DFT results

According to B3LYP-D4/C-PCM, the intermediate in the aqueous cleavage of the Si-O bond of Si(CH3)F2-OSiH3 (a cluster model of a low-k organosilicate) by water (3 further explicit waters, in pure water, associative path; at this point: adduct) has a d(Si–O) for the bond to the leaving group of 1.650 Å. At the B3LYP-D4/C-PCM level, the third transition state in the aqueous cleavage of the Si-O bond of Si(OH)3-OH by water (helped by H2SO4) (3 further explicit waters, etchant at 1 mol/L, its parts already together, associative path; at this point: Si-O breaks) shows a d(Si–O) for the bond to the leaving group of 2.252 Å and a modulus of the imaginary frequency ωi of 174 1/cm. At the B3LYP-D4/C-PCM level, the second transition state in the aqueous cleavage of the Si-O bond of Si(CH2OH)(OH)2-OSiH3 (a cluster model of a low-k film or a silane's monolayer) by OH⁻ (3 further explicit waters, etchant at 1 mol/L, associative path; at this point: Si-O breaks) shows a d(Si–O) for the bond to the leaving group of 2.374 Å and a modulus of the imaginary frequency ωi of 172 1/cm. At the B3LYP-D4/C-PCM level, the second transition state in the aqueous cleavage of the Si-O bond of Si(NH2)2(OH)-OSiH3 (a cluster model of silicon oxynitride) by HF with HCl (3 further explicit waters, etchant at 1 mol/L, its parts already together, associative path; at this point: H transfer) shows a d(Si–O) for the bond to the leaving group of 1.654 Å and a modulus of the imaginary frequency ωi of 423 1/cm.